- intermetallic Hf2TiRh9 in P4/mmm: r2SCAN meta-GGA spectral reflectance R(λ) at 450 nm 52 %, spectral reflectance R(λ) at 550 nm 60 %, spectral reflectance R(λ) at 633 nm 61 %, spectral reflectance R(λ) at 650 nm 62 %